CoRuSi$_{3}$V (Pmm2) was studied in WC (remark: doubtful: it includes the strain energy of another functional's geometry), where its formation energy equals -0.40 eV per atom.